Computed values

Within rVV10, the (100) surface plane of umangite (Cu₃Se₂) (film thickness 12.5 Å) is found to have an E_vac − E_F of 5.58 eV.
GaAl₃Be₂O₈ (Pm) was studied in DFT-HSE06, where its computed widest band gap in the vicinity of the Fermi level equals 5.538 eV and its computed E_LUMO − E_HOMO equals 5.538 eV.
Within rev-vdW-DF2, a neutral Se antisite on the Hg site in ordered Cd₀.₇₅Hg₀.₂₅Se (R3m) (relative to the pure elements, supercell of 32 atoms) (remark: doubtful: it includes the strain energy of another functional's geometry) is found to have a ΔE_f of 1.53 eV.
Ag (metallic silver) was studied in DFT-PBEsol, where its incompressibility equals 119 GPa. Experiment gives Ag (Fm-3m) a bulk modulus of 101 GPa (fcc, 298 K).
Cr at the Nb position in NbTaC (P3m1) (1 out of 9) was studied in DFT-PBE (remark: doubtful: it includes the strain energy of another functional's geometry), where its ΔE_sub equals 1.29 eV.
A neutral Ag antisite on the In site in CuAu-ordered AISe (relative to the pure elements, supercell of 32 atoms) was studied in SevenNet-l3i5+D3(BJ) (machine-learned potential), where its ΔE_f equals 2.22 eV.
A 2D sheet of BiScSb₂Se₆ was studied in DFT-PBEsol (remark: doubtful), where its E_vac − E_VBM equals 5.81 eV.
Within DFT-PBEsol, CuIrRbCs₃C₄ (P3m1) is found to have an E_f of 0.22 eV/atom.